First-principles data

r2SCAN on HSE06 geometries predicts that F replacing O neighboring Ge replacing Si (F_O–Ge_Si) in low quartz (SiO2) (charge 0, spin 1/2, about C1 symmetry, nucleus: O with 1 Si at 1.60 Å and 1 Ge at 1.75 Å, 1.75 Å from the atom with the most spin) has a quadrupole coupling eQVzz/h of ¹⁷O of -5.95 MHz and a net spin on the atom (in its Voronoi cell) of 0.105 electrons.
r2SCAN on HSE06 geometries gives Cu replacing Hf (Cu_Hf) in m-HfO2 (charge 0, spin 1/2, about C1 symmetry, nucleus: O with 1 Cu at 1.86 Å and 2 Hf at 2.13 to 2.17 Å, 2.77 Å from the atom with the most spin) (remark: a lower, rearranged state exists) a quadrupole coupling eQVzz/h of ¹⁷O of -7.01 MHz and a net spin on the atom (in its Voronoi cell) of 0.030 electrons.